DFT results

At the WC level, Ag2InBi3 (space group Amm2) (+1.5% biaxial strain in the (001) plane) shows a calculated band gap of 0.0 eV.
According to r2SCAN+rVV10+SOC, LaIrGa2 intermetallic (space group No. 63) has a N(E) within ~0.2 eV of E_F of 0.606 states/eV per atom.